Formula & Space group & System & Method & Remark & E_vac − E_CBM [eV] \\
\hline
InGa2AlSe6 & C2/c & (110) surface, 8.4 Å film & PBEsol & - & 4.6 \\
Mg2Al2S3Te2 & P-3m1 & sheet, 2 layers & sX-LDA & - & 3.2 \\
lithium barium arsenide Li2BaAs2 & I4/mmm, No. 139 & (100) face, d_slab = 9.0 Å & HSE03 & - & 2.3 \\
GaAlAsSb & Pmc21 & (010) surface, 7.2 Å film & TASK & - & 3.7 \\
LiVTiSe4 & Cm & (010) surface, 6.9 Å film & HISS & doubtful: this k-mesh is coarse for a metal & 4.6 \\
CaSbO4 & P-1 & (110) surface, 11.4 Å film & TASK & - & 2.6 \\
SrGa2Si2 & P-3m1 & (11-20) surface, 4.2 Å film & HSE06 & - & 3.2 \\
ordered GaP0.2Sb0.8 & Imm2, No. 44 & (010) face, d_slab = 10.6 Å & HSE12 & - & 3.7 \\
RbLiGeF6 & P312 & (11-20) surface, 10.4 Å film & OFR2 & - & 3.2 \\
lead zinc selenide PbZnSe2 & P63mc, No. 186 & freestanding sheet, 1-layer & vdW-DF2 & doubtful & 2.5 \\
NbOBr2 & - & Sb atom occupying a Nb lattice site in a sheet, 1/8 substitution & mTASK & - & 4.8 \\
AcOBr & P4/nmm, No. 129 & (100) face, d_slab = 6.4 Å & HSE12 & - & 1.5 \\
UO2F2 & R-3m, No. 166 & freestanding sheet, 2 ML & r2SCAN+rVV10+SOC & - & 6.8 \\
ordered GeSe0.5Te0.5 & - & freestanding sheet, +0.75% in-plane biaxial strain & r2SCAN & doubtful & 3.6 \\
NaSrAs & F-43m & (110) surface, 10.1 Å film & rVV10 & - & 3.0 \\
KAsF6 & R-3m, No. 166 & (11-20) face, d_slab = 7.5 Å & HSE06 & - & 3.0 \\
InAlBP3 & P3m1, No. 156 & (11-20) face, d_slab = 9.3 Å & HSE06 & - & 4.3 \\
francium indium oxide FrInO2 & I-42d, No. 122 & (110) face, d_slab = 20.2 Å & r2SCAN+rVV10 & - & 3.0 \\
ZnB2C8N8 & - & neutral C-on-N antisite (site 2 of 2) in a sheet, periodic cell with 19 atoms & HSEsol & doubtful & 8.7 \\
magnesium copper arsenide MgCuAs & P3m1, No. 156 & (11-20) face, d_slab = 6.2 Å & r2SCAN & - & 4.4 \\
SrZnAsF & P4/nmm, No. 129 & (100) face, d_slab = 8.1 Å & r2SCAN & - & 2.3 \\
GaAlSe3 & - & neutral Al-on-Ga antisite in a sheet, 60-atom cell & HSE06 & - & 3.8 \\
Ge2Si10H3 & - & freestanding sheet, Br substituted for the outermost H atoms & HSE06 & - & 4.6 \\
calcium platinum oxide Ca2PtO4 & Pbam, No. 55 & (100) face, d_slab = 11.4 Å & HISS+SOC & - & 3.6 \\